Simulation summary

compound  system  theory  remark  lg(k/s⁻¹) for the reaction starting from the adsorbed state, 250 °C
amorphous HfO2 with 6.7 OH per 100 Å² of surface  reaction O-H* + MoCp2H2 → O-MoH2(C5H5)* + CpH (MoCp2H2 = bis(cyclopentadienyl)dihydridomolybdenum), 1.19 nm² supercell, gas pressure 10 Pa  transition-state theory on ωB97M-V//r2SCAN+rVV10  r2SCAN+rVV10 missed its lab check on sticking probabilities; one patch of a glass that a learned potential made  -11.5
Cu (111), bare  reaction Hf(OiPr)4 → C12H27HfO4* + H* (by C-H scission; Hf(OiPr)4 = tetraisopropoxohafnium) at a full inhibitor layer of acetylacetone (enol) (bound by Hacac → C5H7O2* + ½ H2; 2.7 per nm²), 1.48 nm² supercell, gas pressure 10 Pa  transition-state theory on rev-vdW-DF2//r2SCAN+rVV10  not checked against measurements; an unconfirmed saddle; the inhibitors move aside, over an unknown barrier; with estimated vibrations  4.9
TiN(100) (clean surface)  reaction RuCpEt(CO)2 → C9H9O2Ru* + H* (by C-H scission, with the H going to the surface's N; RuCpEt(CO)2 = dicarbonyl(cyclopentadienyl)(ethyl)ruthenium), 1.16 nm² supercell, gas pressure 10 Pa  transition-state theory on rev-vdW-DF2//r2SCAN+rVV10  this method missed its lab check on sticking probabilities; with estimated vibrations  -0.7
W (110), bare  reaction Hf(NMe2)4 → Hf(NMe2)3* + NMe2* (Hf(NMe2)4 = tetrakis(dimethylamido)hafnium) at a full inhibitor layer of tris(dimethylamino)(methyl)silane (bound by SiMe(NMe2)3 → SiC5H15N2* + C2H6N*; 1.3 per nm²), 1.48 nm² supercell, gas pressure 10 Pa  transition-state theory on optB88-vdW//r2SCAN+rVV10  not checked against measurements; the inhibitors move aside, over an unknown barrier; with estimated vibrations  -19.5